| Compound | Space group | System | Method | Remark | Defect formation enthalpy ΔHf [eV] |
|---|---|---|---|---|---|
| K3ZrTa2O9 | P-3m1 | neutral Ta vacancy, 30-atom cell, from the pure elements | GGA-PBEsol | - | 18.7 |
| Y3Pd2Zn | P-3m1 | neutral Y vacancy (next to 4 Pd and 4 Zn), 36-atom cell, from the pure elements | r²SCAN+SOC | - | 1.9 |
| In₄Al₂N₅As | Cm | neutral missing N atom (v_N) (next to 4 In), vs. pure elements, 36 atoms/cell | DFT-LDA | doubtful: it includes the strain energy of another functional's geometry | 2.1 |
| Ag₂SnSiTe₄ | Fmm2 | neutral Ag antisite on the Sn site (Ag_Sn), vs. pure elements, 32 atoms/cell | GGA-PBEsol | - | 0.3 |
| Co₈Ge | I4/mmm | neutral H in an interstitial position (Hᵢ), Co-rich environment, 27 atoms per supercell | PET-OMat-S (machine-learned potential) | - | 0.0 |
| Nb₂WS₅Se | Cm | neutral missing W atom (v_W), vs. pure elements, 36 atoms/cell | rVV10 | - | 4.6 |
| Ti2VSi2Ge | Cmmm | neutral V-on-Ge antisite, 36-atom cell, from the pure elements | TM | doubtful: it includes the strain energy of another functional's geometry | 0.9 |
| LaNiAl₄Ge₂ | R3̄m | neutral missing La atom (v_La), vs. pure elements, 32 atoms/cell | r2SCAN meta-GGA | - | 4.2 |
| Sc₈Se₃S₄ | C2/m | neutral native Se interstitial (Seᵢ), vs. pure elements, 30 atoms/cell | OFR2 | doubtful: it includes the strain energy of another functional's geometry | -3.7 |
| UCd2O5 | C2/c | neutral U interstitial, 32-atom cell, from the pure elements | HSE06 hybrid DFT | doubtful: it includes the strain energy of another functional's geometry | -6.6 |
| Ag₅In₂Sn | Pmmm | neutral missing Ag atom (v_Ag) (site 2 of 4), vs. pure elements, 32 atoms/cell | DFT-LDA | doubtful: it includes the strain energy of another functional's geometry | 0.3 |
| TiSi4C5 | I-4 | neutral Si-on-C antisite (next to 4 Si), 40-atom cell, from the pure elements | GGA-PBEsol | - | 2.6 |